Relaxed structures from a DFT study of Ir(hfac)(CO)2 adsorbed on Ir(111) precovered with 4.3 C2H5 per nm²

They can include metastable forms and reference structures, such as a clean host or a free molecule. Learned potentials proposed many of the starting structures, and made any amorphous part.

A slab (C21F6H36Ir151O4), relaxed in rev-vdW-DF2 with the first 100 atoms held:
218
Lattice="13.643 0 0 -6.8215 11.8152 0 0 0 32.5" pbc="T T F"
Ir 1.364 0.788 6
Ir 4.093 0.788 6
Ir 6.821 0.788 6
Ir 9.55 0.788 6
Ir 12.279 0.788 6
Ir 0 3.151 6
Ir 2.729 3.151 6
Ir 5.457 3.151 6
Ir 8.186 3.151 6
Ir 10.914 3.151 6
Ir -1.364 5.514 6
Ir 1.364 5.514 6
Ir 4.093 5.514 6
Ir 6.822 5.514 6
Ir 9.55 5.514 6
Ir -2.729 7.877 6
Ir 0 7.877 6
Ir 2.729 7.877 6
Ir 5.457 7.877 6
Ir 8.186 7.877 6
Ir -4.093 10.24 6
Ir -1.364 10.24 6
Ir 1.364 10.24 6
Ir 4.093 10.24 6
Ir 6.822 10.24 6
Ir 0 0 8.228
Ir 2.729 0 8.228
Ir 5.457 0 8.228
Ir 8.186 0 8.228
Ir 10.914 0 8.228
Ir -1.364 2.363 8.228
Ir 1.364 2.363 8.228
Ir 4.093 2.363 8.228
Ir 6.822 2.363 8.228
Ir 9.55 2.363 8.228
Ir -2.729 4.726 8.228
Ir 0 4.726 8.228
Ir 2.729 4.726 8.228
Ir 5.457 4.726 8.228
Ir 8.186 4.726 8.228
Ir -4.093 7.089 8.228
Ir -1.364 7.089 8.228
Ir 1.364 7.089 8.228
Ir 4.093 7.089 8.228
Ir 6.821 7.089 8.228
Ir -5.457 9.452 8.228
Ir -2.729 9.452 8.228
Ir 0 9.452 8.228
Ir 2.729 9.452 8.228
Ir 5.457 9.452 8.228
Ir 0 1.575 10.456
Ir 2.729 1.575 10.456
Ir 5.457 1.575 10.456
Ir 8.186 1.575 10.456
Ir 10.914 1.575 10.456
Ir -1.364 3.938 10.456
Ir 1.364 3.938 10.456
Ir 4.093 3.938 10.456
Ir 6.822 3.938 10.456
Ir 9.55 3.938 10.456
Ir -2.729 6.301 10.456
Ir 0 6.301 10.456
Ir 2.729 6.301 10.456
Ir 5.457 6.301 10.456
Ir 8.186 6.301 10.456
Ir -4.093 8.665 10.456
Ir -1.364 8.665 10.456
Ir 1.364 8.665 10.456
Ir 4.093 8.665 10.456
Ir 6.821 8.665 10.456
Ir -5.457 11.027 10.456
Ir -2.729 11.027 10.456
Ir 0 11.027 10.456
Ir 2.729 11.027 10.456
Ir 5.457 11.027 10.456
Ir 1.364 0.788 12.684
Ir 4.093 0.788 12.684
Ir 6.821 0.788 12.684
Ir 9.55 0.788 12.684
Ir 12.279 0.788 12.684
Ir 0 3.151 12.684
Ir 2.729 3.151 12.684
Ir 5.457 3.151 12.684
Ir 8.186 3.151 12.684
Ir 10.914 3.151 12.684
Ir -1.364 5.514 12.684
Ir 1.364 5.514 12.684
Ir 4.093 5.514 12.684
Ir 6.822 5.514 12.684
Ir 9.55 5.514 12.684
Ir -2.729 7.877 12.684
Ir 0 7.877 12.684
Ir 2.729 7.877 12.684
Ir 5.457 7.877 12.684
Ir 8.186 7.877 12.684
Ir -4.093 10.24 12.684
Ir -1.364 10.24 12.684
Ir 1.364 10.24 12.684
Ir 4.093 10.24 12.684
Ir 6.822 10.24 12.684
Ir 8.176 0.003 14.91
Ir 4.092 2.341 14.925
Ir 6.826 2.345 14.903
Ir 9.526 2.347 14.933
Ir -1.359 2.372 14.895
Ir 1.384 2.35 14.902
Ir -2.716 4.716 14.892
Ir -0.007 4.715 14.897
Ir 2.734 4.73 14.897
Ir 5.46 4.724 14.882
Ir 8.187 4.739 14.904
Ir -1.359 7.103 14.908
Ir 1.373 7.083 14.895
Ir 4.093 7.088 14.89
Ir 6.83 7.102 14.925
Ir 9.537 7.083 14.896
Ir -2.723 9.441 14.917
Ir 8.173 9.444 14.909
Ir 2.724 9.452 14.89
Ir 5.472 9.457 14.933
Ir -4.092 11.812 14.922
Ir -1.361 11.806 14.897
Ir 4.103 11.808 14.905
Ir 6.816 11.803 14.897
Ir -0.017 9.477 14.966
Ir 0.014 1.569 17.046
Ir 10.933 1.589 17.041
Ir 1.371 3.939 17.047
Ir -2.733 6.282 17.036
Ir 0.02 6.278 17.048
Ir 5.451 6.283 17.045
Ir 5.44 1.576 17.084
Ir 4.109 3.931 17.051
Ir 9.573 3.946 17.054
Ir 6.803 3.955 17.051
Ir -4.115 8.65 17.073
Ir 1.387 8.631 17.063
Ir 4.071 8.656 17.051
Ir -5.472 11.015 17.075
Ir -2.752 11.001 17.078
Ir 2.745 10.999 17.057
Ir 2.736 1.566 17.217
Ir -1.334 3.93 17.222
Ir 2.739 6.294 17.231
Ir 8.199 6.27 17.225
Ir -1.399 8.607 17.212
Ir 6.809 8.658 17.239
Ir 5.437 11.064 17.232
Ir 8.224 1.629 17.304
Ir -0.008 10.956 17.338
C 8.491 1.655 19.219
C 0.366 10.841 19.242
C 2.859 1.729 19.336
C 8.154 5.836 19.31
C -1.51 8.175 19.301
C 6.36 8.49 19.325
H 2.963 11.163 19.346
C 5.12 11.474 19.315
H 11.922 0.756 19.437
Ir 6.572 0.958 19.392
C -1.315 3.906 19.353
H 9.646 4.249 19.415
C 2.888 6.204 19.356
H -1.583 7.081 19.421
H 5.379 8.964 19.439
H 7.276 5.193 19.474
H 6.198 7.421 19.531
H -3.628 8.585 19.543
H 3.933 1.759 19.562
H 2.45 2.713 19.6
H 3.021 5.14 19.611
H 3.826 6.717 19.617
H 11.471 3.29 19.662
H 0.829 3.997 19.72
H -1.519 4.941 19.662
H -0.544 8.474 19.721
H 0.145 2.354 19.776
H -3.386 5.87 19.835
H 7.962 6.799 19.785
H 6.028 11.117 19.816
H 1.121 0.517 19.852
C 9.382 5.207 19.911
H 0.765 6.337 19.857
H 1.631 7.889 19.929
C 3.867 10.895 19.939
C -0.055 3.408 20.022
C -2.659 8.85 20.012
H 3.862 9.799 20.019
H -2.571 9.945 19.99
H 7.679 10.093 20.025
H -4.151 11.471 19.967
C 2.182 0.627 20.126
O 9.195 1.887 20.149
C 1.726 6.81 20.119
O 0.765 10.179 20.146
C 7.342 9.09 20.318
O 6.246 2.801 20.354
H 8.247 8.481 20.444
O 5.366 0.104 20.873
H 3.691 11.317 20.945
H 9.221 4.962 20.977
H -0.144 3.486 21.123
F 5.375 5.283 21.065
H -2.709 8.531 21.071
H 2.213 0.851 21.21
H 1.876 6.675 21.208
H 6.864 9.168 21.313
C 5.69 2.961 21.49
C 5.028 0.653 21.972
C 5.774 4.408 22.011
C 5.099 2.002 22.316
F 7.051 4.709 22.347
F -3.347 10.75 22.574
C -2.285 11.452 23.024
F 5.004 4.607 23.103
H 4.731 2.312 23.288
F -1.296 10.576 23.303
F 4.171 0.236 24.179

A slab (C21F6H36Ir151O4), relaxed in rev-vdW-DF2 with the first 100 atoms held:
218
Lattice="13.643 0 0 -6.8215 11.8152 0 0 0 32.5" pbc="T T F"
Ir 1.364 0.788 6
Ir 4.093 0.788 6
Ir 6.821 0.788 6
Ir 9.55 0.788 6
Ir 12.279 0.788 6
Ir 0 3.151 6
Ir 2.729 3.151 6
Ir 5.457 3.151 6
Ir 8.186 3.151 6
Ir 10.914 3.151 6
Ir -1.364 5.514 6
Ir 1.364 5.514 6
Ir 4.093 5.514 6
Ir 6.822 5.514 6
Ir 9.55 5.514 6
Ir -2.729 7.877 6
Ir 0 7.877 6
Ir 2.729 7.877 6
Ir 5.457 7.877 6
Ir 8.186 7.877 6
Ir -4.093 10.24 6
Ir -1.364 10.24 6
Ir 1.364 10.24 6
Ir 4.093 10.24 6
Ir 6.822 10.24 6
Ir 0 0 8.228
Ir 2.729 0 8.228
Ir 5.457 0 8.228
Ir 8.186 0 8.228
Ir 10.914 0 8.228
Ir -1.364 2.363 8.228
Ir 1.364 2.363 8.228
Ir 4.093 2.363 8.228
Ir 6.822 2.363 8.228
Ir 9.55 2.363 8.228
Ir -2.729 4.726 8.228
Ir 0 4.726 8.228
Ir 2.729 4.726 8.228
Ir 5.457 4.726 8.228
Ir 8.186 4.726 8.228
Ir -4.093 7.089 8.228
Ir -1.364 7.089 8.228
Ir 1.364 7.089 8.228
Ir 4.093 7.089 8.228
Ir 6.821 7.089 8.228
Ir -5.457 9.452 8.228
Ir -2.729 9.452 8.228
Ir 0 9.452 8.228
Ir 2.729 9.452 8.228
Ir 5.457 9.452 8.228
Ir 0 1.575 10.456
Ir 2.729 1.575 10.456
Ir 5.457 1.575 10.456
Ir 8.186 1.575 10.456
Ir 10.914 1.575 10.456
Ir -1.364 3.938 10.456
Ir 1.364 3.938 10.456
Ir 4.093 3.938 10.456
Ir 6.822 3.938 10.456
Ir 9.55 3.938 10.456
Ir -2.729 6.301 10.456
Ir 0 6.301 10.456
Ir 2.729 6.301 10.456
Ir 5.457 6.301 10.456
Ir 8.186 6.301 10.456
Ir -4.093 8.665 10.456
Ir -1.364 8.665 10.456
Ir 1.364 8.665 10.456
Ir 4.093 8.665 10.456
Ir 6.821 8.665 10.456
Ir -5.457 11.027 10.456
Ir -2.729 11.027 10.456
Ir 0 11.027 10.456
Ir 2.729 11.027 10.456
Ir 5.457 11.027 10.456
Ir 1.364 0.788 12.684
Ir 4.093 0.788 12.684
Ir 6.821 0.788 12.684
Ir 9.55 0.788 12.684
Ir 12.279 0.788 12.684
Ir 0 3.151 12.684
Ir 2.729 3.151 12.684
Ir 5.457 3.151 12.684
Ir 8.186 3.151 12.684
Ir 10.914 3.151 12.684
Ir -1.364 5.514 12.684
Ir 1.364 5.514 12.684
Ir 4.093 5.514 12.684
Ir 6.822 5.514 12.684
Ir 9.55 5.514 12.684
Ir -2.729 7.877 12.684
Ir 0 7.877 12.684
Ir 2.729 7.877 12.684
Ir 5.457 7.877 12.684
Ir 8.186 7.877 12.684
Ir -4.093 10.24 12.684
Ir -1.364 10.24 12.684
Ir 1.364 10.24 12.684
Ir 4.093 10.24 12.684
Ir 6.822 10.24 12.684
Ir 0.005 0.01 14.895
Ir 5.461 0.002 14.924
Ir 8.178 0.005 14.902
Ir 10.909 0 14.885
Ir -1.354 2.355 14.898
Ir 1.362 2.356 14.903
Ir 4.111 2.368 14.933
Ir 6.827 2.35 14.912
Ir 0.003 4.733 14.903
Ir 2.743 4.716 14.905
Ir 5.454 4.722 14.916
Ir 8.191 4.714 14.901
Ir 10.904 4.709 14.902
Ir -4.092 7.101 14.895
Ir -1.345 7.08 14.895
Ir 1.356 7.08 14.898
Ir 4.097 7.102 14.896
Ir 6.816 7.102 14.899
Ir 2.738 9.445 14.906
Ir 5.458 9.44 14.924
Ir 8.176 9.448 14.911
Ir -2.719 9.464 14.896
Ir 0.005 9.487 14.93
Ir -4.081 11.814 14.904
Ir 9.524 2.364 14.954
Ir -1.358 3.934 17.05
Ir -2.718 6.305 17.049
Ir 2.729 6.308 17.046
Ir 8.183 6.292 17.046
Ir -1.339 8.621 17.048
Ir -5.493 11.049 17.045
Ir 2.752 11.018 17.044
Ir 2.737 1.576 17.06
Ir 5.427 1.591 17.107
Ir 10.949 1.568 17.058
Ir 1.367 3.932 17.055
Ir 6.822 3.964 17.07
Ir 5.45 6.318 17.059
Ir -4.073 8.63 17.072
Ir 1.362 8.634 17.053
Ir 5.458 11.039 17.052
Ir -0.009 1.573 17.246
Ir 4.082 3.951 17.22
Ir 9.567 3.983 17.225
Ir -0.003 6.276 17.228
Ir 6.838 8.633 17.23
Ir 4.066 8.674 17.238
Ir -2.785 10.983 17.178
Ir 8.241 1.611 17.32
Ir -0.023 10.964 17.312
H -3.607 9.091 19.028
C -3.266 10.187 19.092
C 8.591 1.249 19.191
C 0.167 10.747 19.225
C 4.088 4.204 19.335
C 9.544 4.294 19.342
C 7.086 8.482 19.345
C 3.79 9.138 19.309
H -5.281 10.995 19.339
Ir 6.603 0.937 19.395
C -0.002 1.608 19.378
C 0.013 6.12 19.357
H 3.348 10.153 19.377
H 3.832 5.256 19.533
H 9.373 5.372 19.503
H 5.138 4.068 19.624
H -0.082 5.05 19.596
H 8.157 8.588 19.561
H -2.32 10.082 19.643
H 1.048 1.476 19.666
H -0.294 2.63 19.665
H 8.644 3.776 19.699
H -1.96 4.355 19.725
H 1.02 6.423 19.674
H 4.803 9.22 19.715
H 7.197 6.345 19.768
H -2.07 6.633 19.789
H 5.539 6.98 19.759
H 1.896 8.195 19.795
H 6.594 9.379 19.75
H 6.197 11.372 19.794
H 11.693 0.732 19.868
H 3.371 2.233 19.928
H 2.107 3.484 19.88
H -0.943 8.009 19.878
C -4.312 10.938 19.886
H 10.943 2.765 20.013
C 6.581 7.222 20.026
H 2.828 0.155 20.08
C 12.762 0.59 20.082
O 9.344 1.113 20.103
C 3.165 3.298 20.126
C 10.78 3.845 20.093
C -1.048 6.932 20.08
H 3.311 7.145 20.069
C 2.944 8.181 20.123
O 0.377 10.036 20.154
O 6.667 2.679 20.578
O 5.23 0.248 20.822
H -4.527 10.442 20.849
H 6.62 7.341 21.125
H 12.893 0.667 21.179
H 3.289 3.476 21.212
H 10.679 4.089 21.169
H -0.957 6.791 21.174
H 2.952 8.487 21.186
C 6.353 2.752 21.812
C 5.171 0.635 22.034
F 7.879 4.586 22.011
F 5.744 5.001 22.229
C 6.722 4.092 22.479
F -2.391 10.233 22.529
C 5.685 1.806 22.587
F 3.081 0.07 23.017
C -2.436 11.503 22.963
H 5.55 1.992 23.648
F 6.831 3.972 23.822
F -1.955 11.536 24.226

A slab (C21F6H36Ir151O4), relaxed in rev-vdW-DF2 with the first 100 atoms held:
218
Lattice="13.643 0 0 -6.8215 11.8152 0 0 0 32.5" pbc="T T F"
Ir 1.364 0.788 6
Ir 4.093 0.788 6
Ir 6.821 0.788 6
Ir 9.55 0.788 6
Ir 12.279 0.788 6
Ir 0 3.151 6
Ir 2.729 3.151 6
Ir 5.457 3.151 6
Ir 8.186 3.151 6
Ir 10.914 3.151 6
Ir -1.364 5.514 6
Ir 1.364 5.514 6
Ir 4.093 5.514 6
Ir 6.822 5.514 6
Ir 9.55 5.514 6
Ir -2.729 7.877 6
Ir 0 7.877 6
Ir 2.729 7.877 6
Ir 5.457 7.877 6
Ir 8.186 7.877 6
Ir -4.093 10.24 6
Ir -1.364 10.24 6
Ir 1.364 10.24 6
Ir 4.093 10.24 6
Ir 6.822 10.24 6
Ir 0 0 8.228
Ir 2.729 0 8.228
Ir 5.457 0 8.228
Ir 8.186 0 8.228
Ir 10.914 0 8.228
Ir -1.364 2.363 8.228
Ir 1.364 2.363 8.228
Ir 4.093 2.363 8.228
Ir 6.822 2.363 8.228
Ir 9.55 2.363 8.228
Ir -2.729 4.726 8.228
Ir 0 4.726 8.228
Ir 2.729 4.726 8.228
Ir 5.457 4.726 8.228
Ir 8.186 4.726 8.228
Ir -4.093 7.089 8.228
Ir -1.364 7.089 8.228
Ir 1.364 7.089 8.228
Ir 4.093 7.089 8.228
Ir 6.821 7.089 8.228
Ir -5.457 9.452 8.228
Ir -2.729 9.452 8.228
Ir 0 9.452 8.228
Ir 2.729 9.452 8.228
Ir 5.457 9.452 8.228
Ir 0 1.575 10.456
Ir 2.729 1.575 10.456
Ir 5.457 1.575 10.456
Ir 8.186 1.575 10.456
Ir 10.914 1.575 10.456
Ir -1.364 3.938 10.456
Ir 1.364 3.938 10.456
Ir 4.093 3.938 10.456
Ir 6.822 3.938 10.456
Ir 9.55 3.938 10.456
Ir -2.729 6.301 10.456
Ir 0 6.301 10.456
Ir 2.729 6.301 10.456
Ir 5.457 6.301 10.456
Ir 8.186 6.301 10.456
Ir -4.093 8.665 10.456
Ir -1.364 8.665 10.456
Ir 1.364 8.665 10.456
Ir 4.093 8.665 10.456
Ir 6.821 8.665 10.456
Ir -5.457 11.027 10.456
Ir -2.729 11.027 10.456
Ir 0 11.027 10.456
Ir 2.729 11.027 10.456
Ir 5.457 11.027 10.456
Ir 1.364 0.788 12.684
Ir 4.093 0.788 12.684
Ir 6.821 0.788 12.684
Ir 9.55 0.788 12.684
Ir 12.279 0.788 12.684
Ir 0 3.151 12.684
Ir 2.729 3.151 12.684
Ir 5.457 3.151 12.684
Ir 8.186 3.151 12.684
Ir 10.914 3.151 12.684
Ir -1.364 5.514 12.684
Ir 1.364 5.514 12.684
Ir 4.093 5.514 12.684
Ir 6.822 5.514 12.684
Ir 9.55 5.514 12.684
Ir -2.729 7.877 12.684
Ir 0 7.877 12.684
Ir 2.729 7.877 12.684
Ir 5.457 7.877 12.684
Ir 8.186 7.877 12.684
Ir -4.093 10.24 12.684
Ir -1.364 10.24 12.684
Ir 1.364 10.24 12.684
Ir 4.093 10.24 12.684
Ir 6.822 10.24 12.684
Ir 2.739 0.01 14.921
Ir 8.183 0.002 14.908
Ir 6.823 2.348 14.9
Ir 9.527 2.346 14.931
Ir -1.358 2.373 14.896
Ir 1.387 2.357 14.896
Ir -2.711 4.718 14.898
Ir -0.004 4.716 14.91
Ir 2.748 4.713 14.905
Ir 5.45 4.712 14.906
Ir 8.192 4.736 14.901
Ir -1.361 7.102 14.907
Ir 1.361 7.089 14.885
Ir 4.098 7.104 14.899
Ir 6.829 7.085 14.906
Ir 9.542 7.08 14.895
Ir -2.713 9.447 14.904
Ir 2.736 9.45 14.899
Ir -5.455 9.455 14.888
Ir -0.011 9.476 14.948
Ir 5.447 9.459 14.92
Ir -1.352 11.813 14.908
Ir 4.104 11.808 14.901
Ir 6.816 11.808 14.902
Ir 4.103 2.362 14.951
Ir 0.014 1.58 17.041
Ir 10.939 1.584 17.04
Ir 6.844 3.955 17.046
Ir -2.734 6.288 17.047
Ir 2.709 6.291 17.049
Ir 5.479 6.311 17.04
Ir 2.77 11.007 17.049
Ir 5.457 1.577 17.097
Ir 1.377 3.937 17.067
Ir 9.569 3.965 17.058
Ir 0.002 6.292 17.065
Ir 1.371 8.631 17.051
Ir -4.107 8.668 17.054
Ir 6.827 8.676 17.064
Ir -5.463 11.007 17.064
Ir -2.738 11 17.068
Ir 2.722 1.563 17.192
Ir -1.35 3.939 17.221
Ir 4.107 3.961 17.235
Ir 8.183 6.319 17.237
Ir -1.39 8.617 17.244
Ir 4.075 8.644 17.218
Ir 5.469 11.058 17.24
Ir 8.246 1.628 17.297
Ir 0.004 10.962 17.317
C 8.591 1.558 19.205
C 4.618 4.545 19.236
H 4.906 5.625 19.192
C 0.535 10.817 19.172
C 2.657 1.303 19.299
C 4.053 8.387 19.329
C 5.315 11.484 19.334
H 12.175 0.765 19.442
Ir 6.657 0.899 19.393
C -1.326 3.894 19.355
C 8.049 6.232 19.361
H 2.786 6.6 19.376
C -1.725 8.46 19.357
H 2.731 0.221 19.487
H 5.556 4.021 19.474
H -2.755 8.084 19.459
H 0.517 1.427 19.641
H 3.593 1.756 19.65
H -1.256 2.836 19.647
H 7.153 5.635 19.59
H 5.014 7.926 19.603
H 4.291 11.207 19.632
H -0.384 4.382 19.652
H 8.914 5.649 19.694
H -0.555 6.63 19.679
H 1.951 8.121 19.733
H 7.144 8.176 19.712
H -1.73 9.495 19.726
H 10.195 4.019 19.799
H -2.619 5.6 19.768
H 4.027 9.398 19.752
H 1.362 2.966 19.86
C 2.897 7.588 19.876
H 8.896 8.169 19.939
H -6.266 10.977 19.883
C 1.451 1.882 20.008
C -2.508 4.539 20.045
O 9.363 1.698 20.096
H 2.605 4.702 20.103
C 7.985 7.565 20.077
O 1.027 10.226 20.08
C -0.777 7.595 20.169
C 6.344 10.831 20.24
H 6.177 9.753 20.332
C 3.618 4.373 20.37
H 0.173 8.102 20.356
O -1.625 11.755 20.513
H 3.551 3.329 20.697
O 6.556 2.462 20.762
H 3.019 7.385 20.958
H 1.499 1.688 21.098
H -2.386 4.49 21.145
H 3.94 4.972 21.241
H -1.231 7.366 21.152
H 7.841 7.413 21.165
H 6.277 11.265 21.255
F -3.822 10.528 21.482
C 4.789 0.282 21.672
C 5.952 2.427 21.885
F 6.52 4.738 22.101
C -2.9 11.014 22.339
C 5.086 1.448 22.378
F -2.117 9.981 22.732
C 6.327 3.606 22.804
H 4.658 1.584 23.367
F -3.55 11.481 23.427
F 7.477 3.321 23.459
F 5.371 3.847 23.731

A slab (C21F6H36Ir151O4), relaxed in rev-vdW-DF2 with the first 100 atoms held:
218
Lattice="13.643 0 0 -6.8215 11.8152 0 0 0 32.5" pbc="T T F"
Ir 1.364 0.788 6
Ir 4.093 0.788 6
Ir 6.821 0.788 6
Ir 9.55 0.788 6
Ir 12.279 0.788 6
Ir 0 3.151 6
Ir 2.729 3.151 6
Ir 5.457 3.151 6
Ir 8.186 3.151 6
Ir 10.914 3.151 6
Ir -1.364 5.514 6
Ir 1.364 5.514 6
Ir 4.093 5.514 6
Ir 6.822 5.514 6
Ir 9.55 5.514 6
Ir -2.729 7.877 6
Ir 0 7.877 6
Ir 2.729 7.877 6
Ir 5.457 7.877 6
Ir 8.186 7.877 6
Ir -4.093 10.24 6
Ir -1.364 10.24 6
Ir 1.364 10.24 6
Ir 4.093 10.24 6
Ir 6.822 10.24 6
Ir 0 0 8.228
Ir 2.729 0 8.228
Ir 5.457 0 8.228
Ir 8.186 0 8.228
Ir 10.914 0 8.228
Ir -1.364 2.363 8.228
Ir 1.364 2.363 8.228
Ir 4.093 2.363 8.228
Ir 6.822 2.363 8.228
Ir 9.55 2.363 8.228
Ir -2.729 4.726 8.228
Ir 0 4.726 8.228
Ir 2.729 4.726 8.228
Ir 5.457 4.726 8.228
Ir 8.186 4.726 8.228
Ir -4.093 7.089 8.228
Ir -1.364 7.089 8.228
Ir 1.364 7.089 8.228
Ir 4.093 7.089 8.228
Ir 6.821 7.089 8.228
Ir -5.457 9.452 8.228
Ir -2.729 9.452 8.228
Ir 0 9.452 8.228
Ir 2.729 9.452 8.228
Ir 5.457 9.452 8.228
Ir 0 1.575 10.456
Ir 2.729 1.575 10.456
Ir 5.457 1.575 10.456
Ir 8.186 1.575 10.456
Ir 10.914 1.575 10.456
Ir -1.364 3.938 10.456
Ir 1.364 3.938 10.456
Ir 4.093 3.938 10.456
Ir 6.822 3.938 10.456
Ir 9.55 3.938 10.456
Ir -2.729 6.301 10.456
Ir 0 6.301 10.456
Ir 2.729 6.301 10.456
Ir 5.457 6.301 10.456
Ir 8.186 6.301 10.456
Ir -4.093 8.665 10.456
Ir -1.364 8.665 10.456
Ir 1.364 8.665 10.456
Ir 4.093 8.665 10.456
Ir 6.821 8.665 10.456
Ir -5.457 11.027 10.456
Ir -2.729 11.027 10.456
Ir 0 11.027 10.456
Ir 2.729 11.027 10.456
Ir 5.457 11.027 10.456
Ir 1.364 0.788 12.684
Ir 4.093 0.788 12.684
Ir 6.821 0.788 12.684
Ir 9.55 0.788 12.684
Ir 12.279 0.788 12.684
Ir 0 3.151 12.684
Ir 2.729 3.151 12.684
Ir 5.457 3.151 12.684
Ir 8.186 3.151 12.684
Ir 10.914 3.151 12.684
Ir -1.364 5.514 12.684
Ir 1.364 5.514 12.684
Ir 4.093 5.514 12.684
Ir 6.822 5.514 12.684
Ir 9.55 5.514 12.684
Ir -2.729 7.877 12.684
Ir 0 7.877 12.684
Ir 2.729 7.877 12.684
Ir 5.457 7.877 12.684
Ir 8.186 7.877 12.684
Ir -4.093 10.24 12.684
Ir -1.364 10.24 12.684
Ir 1.364 10.24 12.684
Ir 4.093 10.24 12.684
Ir 6.822 10.24 12.684
Ir 2.729 0.001 14.893
Ir 5.458 0.009 14.908
Ir 8.187 0.002 14.897
Ir -1.364 2.362 14.889
Ir 1.367 2.377 14.913
Ir 4.103 2.362 14.905
Ir 6.812 2.361 14.911
Ir 9.547 2.376 14.912
Ir 0.012 4.721 14.907
Ir 2.721 4.721 14.914
Ir 5.459 4.739 14.912
Ir 8.195 4.721 14.914
Ir 10.905 4.723 14.913
Ir -4.095 7.097 14.906
Ir -1.362 7.086 14.894
Ir 1.368 7.1 14.908
Ir 4.104 7.083 14.912
Ir 6.81 7.082 14.913
Ir -5.453 9.445 14.9
Ir -2.737 9.447 14.909
Ir 0.007 9.448 14.912
Ir 2.72 9.443 14.905
Ir 5.456 9.464 14.913
Ir 4.101 11.807 14.913
Ir 6.81 11.807 14.905
Ir -0.007 1.581 17.069
Ir 2.727 1.564 17.063
Ir 8.183 1.567 17.071
Ir 10.921 1.578 17.072
Ir -1.366 3.931 17.069
Ir 4.093 3.936 17.065
Ir 6.82 3.939 17.067
Ir -2.723 6.308 17.069
Ir -0.008 6.3 17.067
Ir 2.727 6.303 17.066
Ir 8.187 6.302 17.065
Ir -1.369 8.661 17.066
Ir 4.086 8.668 17.063
Ir 6.823 8.669 17.058
Ir -5.45 11.036 17.061
Ir -2.738 11.03 17.068
Ir 0.009 11.029 17.071
Ir 2.723 11.034 17.069
Ir 5.453 1.563 17.239
Ir 1.358 3.942 17.231
Ir 9.556 3.931 17.241
Ir 5.457 6.302 17.233
Ir -4.093 8.661 17.229
Ir 1.361 8.665 17.24
Ir 5.466 11.034 17.24
C 5.42 1.54 19.372
C 1.435 3.883 19.36
C 9.57 3.979 19.375
C 5.439 6.421 19.367
C 1.283 8.581 19.372
C -4.179 8.722 19.354
C 5.518 11.007 19.372
H 1.786 2.871 19.623
H 4.521 6.968 19.636
H 6.295 7.057 19.646
H 1.36 7.514 19.64
H 8.554 8.175 19.647
H 0.27 8.916 19.646
H -4.331 9.779 19.623
H 4.489 2.049 19.665
H 6.259 2.178 19.69
H -0.698 3.551 19.734
H 10.489 4.517 19.664
H 2.221 4.593 19.665
H 8.715 4.609 19.672
H 5.56 9.944 19.661
H -6.002 11.389 19.739
H 4.542 11.401 19.696
H -0.194 1.034 19.77
H 8.624 2.039 19.75
H 10.398 2.009 19.838
H -2.035 8.678 19.768
H 2.278 10.467 19.845
H -2.167 11.345 19.763
H -0.39 11.452 19.756
H 4.635 4.45 19.853
H 6.41 4.526 19.856
H -0.18 5.244 19.927
H -2.825 7.089 19.891
H 3.355 9.053 19.872
C 5.508 0.177 20.036
C 6.649 11.776 20.033
C 9.508 2.624 20.062
C 0.133 4.197 20.077
C 5.495 5.094 20.102
C -2.966 8.168 20.076
C 2.334 9.395 20.106
H 5.508 0.284 21.138
H 6.572 11.7 21.134
H 9.451 2.745 21.16
H 0.249 4.023 21.163
H 5.485 5.26 21.196
H -3.086 8.314 21.164
H 2.196 9.312 21.201
F 8.143 6.79 21.93
F 12.209 1.984 22.418
O 2.08 6.309 22.529
O -0.519 9.597 22.582
C 0.949 6.443 22.71
C -0.652 8.46 22.722
Ir -0.868 6.644 22.955
O -2.894 6.844 23.142
O -1.116 4.634 23.231
C 8.441 6.41 23.197
C 9.894 5.905 23.254
C -2.219 4.009 23.37
C 10.134 4.537 23.38
C 11.626 2.491 23.525
H 9.29 3.863 23.491
F 7.554 5.458 23.559
F 10.46 1.837 23.718
F 8.268 7.474 24.002
F -1.214 2.231 24.578
